DFT results

With DFT-PBEsol, we obtain for hexagonal Cl3KV (P63/mmc) (remark: not the ground state) a lowest optical-branch frequency at the BZ center (negative for an imaginary mode) of -33.87 1/cm.
With DFT-PBEsol, we obtain for orthorhombic AgSeTl (Pnma) (ε_biax = -1.6% in the (010) plane) a lowest optical-branch frequency at the BZ center (negative for an imaginary mode) of 23.46 1/cm.
With DFT-PBEsol, we obtain for chalcopyrite GeMgP2 (uniaxial [001] strain of +0.8%) a lowest optical-branch frequency at the BZ center (negative for an imaginary mode) of 99.01 1/cm, a mean high-frequency relative permittivity of 9.760 and a directionally averaged long-wavelength refractive index of 3.124.
Calculations on monoclinic AgGaHg2S2Se2 (Cm) (same cell size and shape as AgHg2InSe2S2) with DFT-PBEsol yield a lowest optical-branch frequency at the BZ center (negative for an imaginary mode) of 25.71 1/cm.
With DFT (LDA), we obtain for cubic AuLiTlY (F-43m) a lowest optical-branch frequency at the BZ center (negative for an imaginary mode) of 106.8 1/cm.
Calculations on L12 Co3Ti (ε_biax = -3.6% in the (111) plane, all other strains zero) with DFT (r2SCAN) (remark: doubtful) yield a lowest optical-branch frequency at the BZ center (negative for an imaginary mode) of 206.7 1/cm.
Calculations on orthorhombic Lu3P6YZr2 (Amm2) (ε_biax = +1.5% in the (010) plane) with PET-OMAD-S (machine-learned potential) yield a lowest optical-branch frequency at the BZ center (negative for an imaginary mode) of 51.75 1/cm.
Calculations on cubic AuIn4Ni3 (Im-3m) with MACE-MPA-0 (machine-learned potential) yield a lowest optical-branch frequency at the BZ center (negative for an imaginary mode) of -34.05 1/cm.
Calculations on tetragonal FeMn2Ta3 (P4/mmm) (same cell size and shape as V3Mn2Fe) with DFT (r2SCAN) yield a lowest optical-branch frequency at the BZ center (negative for an imaginary mode) of 92.86 1/cm.
With PET-MAD-S 1.6 (machine-learned potential), we obtain for HfRu2As2 (I4/mmm) a lowest optical-branch frequency at the BZ center (negative for an imaginary mode) of 54.99 1/cm.
Calculations on orthorhombic Si6V2W (C222) with DFT-PBEsol yield a lowest optical-branch frequency at the BZ center (negative for an imaginary mode) of 157.0 1/cm.
With DFT (r2SCAN), we obtain for orthorhombic AsBi2Mg4O12P (Amm2) (pressure: 3 GPa) a lowest optical-branch frequency at the BZ center (negative for an imaginary mode) of -37.13 1/cm, a mean high-frequency relative permittivity of 3.415 and a directionally averaged long-wavelength refractive index of 1.848.
With DFT (r2SCAN), we obtain for tetragonal Ca2F2FeO2 (I4/mmm) a lowest optical-branch frequency at the BZ center (negative for an imaginary mode) of 148.6 1/cm.
Calculations on rhombohedral BiSbZr2 (R3m) (-2.25% strain along [0001], no Poisson relaxation) with PET-MAD-S 1.6 (machine-learned potential) yield a lowest optical-branch frequency at the BZ center (negative for an imaginary mode) of 112.7 1/cm.
With DFT (LDA), we obtain for MgTi3C (Pm-3m) a lowest optical-branch frequency at the BZ center (negative for an imaginary mode) of 214.4 1/cm.
Calculations on trigonal Gd3SeTe2 (P-3m1) with DFT-PBEsol (remark: not the ground state) yield a lowest optical-branch frequency at the BZ center (negative for an imaginary mode) of 75.55 1/cm.
With HSE06+D3, we obtain for cubic F4Ge (I-43m) a lowest optical-branch frequency at the BZ center (negative for an imaginary mode) of 120.1 1/cm.
Calculations on hexagonal P2PdW (P63/mmc) with hybrid DFT (HSE06) yield a lowest optical-branch frequency at the BZ center (negative for an imaginary mode) of 68.64 1/cm.
With PET-MAD-S 1.6 (machine-learned potential), we obtain for triclinic As3GaIn5PSb2 (P1) a lowest optical-branch frequency at the BZ center (negative for an imaginary mode) of 46.36 1/cm.
With hybrid DFT (HSE06), we obtain for orthorhombic ordered Nb0.5Ta0.5Mo2 (Cmmm) a lowest optical-branch frequency at the BZ center (negative for an imaginary mode) of 166.7 1/cm.
Calculations on tetragonal AsGdO4 (I41/amd) with DFT-PBEsol yield a lowest optical-branch frequency at the BZ center (negative for an imaginary mode) of 82.54 1/cm.
Calculations on tetragonal HfN2STi (I4mm) (ε_biax = -1% in the (001) plane) with DFT (r2SCAN) yield a lowest optical-branch frequency at the BZ center (negative for an imaginary mode) of 55.06 1/cm.
Calculations on tetragonal GaH5Rb2 (I4mm) with hybrid DFT (HSE06) yield a lowest optical-branch frequency at the BZ center (negative for an imaginary mode) of -352.9 1/cm.
Calculations on tetragonal Ag2CuW (P4/mmm) with DFT-PBEsol yield a lowest optical-branch frequency at the BZ center (negative for an imaginary mode) of 92.62 1/cm.
Calculations on cubic CuHfPtZn (F-43m) with GAM yield a lowest optical-branch frequency at the BZ center (negative for an imaginary mode) of 116.8 1/cm.
With DFT (r2SCAN), we obtain for Li2InGaSe4 (I-4) (+1% uniaxial strain along [001]) a lowest optical-branch frequency at the BZ center (negative for an imaginary mode) of 69.49 1/cm, a mean high-frequency relative permittivity of 5.348, a directionally averaged long-wavelength refractive index of 2.312 and a Δn (n_e − n_o) of 0.090.
With DFT-PBEsol, we obtain for trigonal Bi2KRbZn2 (P-3m1) a lowest optical-branch frequency at the BZ center (negative for an imaginary mode) of 32.35 1/cm.
Calculations on orthorhombic Ir5Mo (Cmmm) (pressure: 16 GPa) with DFT-PBEsol yield a lowest optical-branch frequency at the BZ center (negative for an imaginary mode) of 124.6 1/cm.
Calculations on rhombohedral GdO2Sc (R-3m) with SevenNet-l3i5 (machine-learned potential) yield a lowest optical-branch frequency at the BZ center (negative for an imaginary mode) of 92.25 1/cm.
With HSE12s, we obtain for hexagonal AsTi (P-6m2) (ε_biax = -1% in the (0001) plane) a lowest optical-branch frequency at the BZ center (negative for an imaginary mode) of 249.9 1/cm.
With rev-vdW-DF2, we obtain for Hf2NbAl (P4/mmm) a lowest optical-branch frequency at the BZ center (negative for an imaginary mode) of 125.8 1/cm.
Calculations on trigonal Hf2PtS4Se2 (P3m1) with rVV10 yield a lowest optical-branch frequency at the BZ center (negative for an imaginary mode) of 20.06 1/cm.